Compound	Space group	System	Method	Remark	Electron affinity [eV]	expt.
LiN₃Si₂(110)	No. 36	13.8 Å thick	PBE	-	1.8	-
gallium monophosphide	-	(110)-oriented slab, about 10 Å thick, with arsenic in place of the outermost phosphorus	PBE	-	4.1	-
Ge₂SSe	No. 11	2D sheet, number of layers: 1	vdW-DF-cx	-	3.4	-
fergusonite lanthanum orthoniobate(010)	-	5.7 Å thick	PBEsol	-	2.6	-
wurtzite AlN	P63mc	(11-20) surface, 6.2 Å film	revPBE	-	2.8	AlN (P63mc): electron affinity 1.9 eV
Al₂AsGaSb₂(11-20)	No. 156	6.4 Å thick	HSE06@PBE	-	4.6	-
dibismuth tritelluride	No. 166	2D sheet, number of layers: 1	r2SCAN+rVV10	-	4.2	Bi2Te3 (R-3m): electron affinity 5.2 eV
GeMgO₂(001)	No. 62	10.1 Å thick	optB88-vdW	-	3.8	-
GeO₄Ti(010)	No. 65	12.9 Å thick	PBEsol	-	6.5	-
CaGaGeH	P3m1	(11-20) surface, 10.4 Å film	HSE06@PBE	-	3.4	-
HfSSe	No. 164	2D sheet, number of layers: 1	PBEsol	doubtful	5.3	-
Pb₅SSe₂Te₂(11-20)	No. 160	4.4 Å thick	PBEsol	-	3.4	-